Task: estimate the r²SCAN with semicore states result for a Ga atom (bonded to 4 O at 1.83 to 1.85 Å) in InGaZnO4 (amorphous, quench rate = 3 K/ps) (defect-free, melt-quenched sample 1) (remark: such values missed their lab check; a learned potential made the glass).
Answer: ⁷¹Ga quadrupole coupling constant (C_Q) 25.8 MHz